Within r2SCAN+rVV10, the band of the antisymmetric C-H stretch of CH3 bonded to Si (6 modes per cell) at the reacting site before the step O-SiMe3* + AlMe3 → O-AlMe2* + SiMe4 (earlier: SiMe3(NMe2) binds at O-H and loses NMe2 as HNMe2) on α-cristobalite SiO2(101) slab bearing 4.9 single silanols (≡Si-OH) per square nanometer of surface (cell area 1.6 nm²) is found to have a mean length of the bonds involved in the stretch of 1.095 angstrom and an interatomic force constant along the bond axis, from the Cartesian Hessian of 30.0 eV/Å².